Ga2BaH2 (space group P-3m1, trigonal) by r2SCAN + spin-orbit coupling (remark: The undoped crystal's own electrons and holes change the coefficient by 10 μV/K or more up to 10²⁰ per cm³ at 300 K, up to 10²⁰ at 600 K and up to 10²⁰ at 900 K, and the second set's often at heavier doping and lower temperature too. Those values, of which some even have their sign reversed, hang on the overlap, and on giving electrons and holes the same relaxation time. r2SCAN can close a real gap. HSE06 gives these bands no gap) -> undoped conductivity over relaxation time (a, 300 K) 32 ×10¹⁸ per Ω m s, undoped conductivity over relaxation time (a, 600 K) 35 ×10¹⁸ per Ω m s, undoped conductivity over relaxation time (a, 900 K) 39 ×10¹⁸ per Ω m s, undoped conductivity over relaxation time (c, 300 K) 20 ×10¹⁸ per Ω m s, undoped conductivity over relaxation time (c, 600 K) 22 ×10¹⁸ per Ω m s, undoped conductivity over relaxation time (c, 900 K) 25 ×10¹⁸ per Ω m s
FeBa2O3F (space group P4/nmm, tetragonal) by r2SCAN+U (remark: without LO-TO splitting) -> highest zone-center phonon frequency 577 cm-1
Zn2MgP2 (space group P-3m1, trigonal), mobile holes (h⁺) by HSE06 + spin-orbit coupling -> Seebeck coefficient at 600 K (doping 1e+18 per cm³) 638 μV/K, Seebeck coefficient at 600 K (doping 1e+19 per cm³) 440 μV/K, Seebeck coefficient at 600 K (doping 1e+20 per cm³) 248 μV/K, Seebeck coefficient at 600 K (doping 1e+21 per cm³) 82 μV/K
NH4VO(PO4)·H2O (space group P21, monoclinic) by r2SCAN+U+rVV10 and HSE06 -> largest shear thickness coupling k2 9.1 %, largest clamped film e31f 0.35 C/m², largest harvesting figure 2.1 GPa